First-principles data

the gas-phase dissociative ionization e⁻ + Ru(CO)(CNMe) → Ru(CO) + CNMe⁺ + 2 e⁻, CNMe: methyl isocyanide
functional: r2SCAN-D4//ωB97X-D3(BJ)
remark: not checked against measurements; a ground state's spin is unsure
0 K thermochemical threshold energy: 13.13 eV

dissociative electron ionisation of isolated Sn(SH)4 (products: Sn(SH)3, SH⁺, 2 e⁻)
functional: PBE0-D3(BJ)//ωB97X-D3(BJ)
remark: not checked against measurements
0 K thermochemical threshold energy: 13.18 eV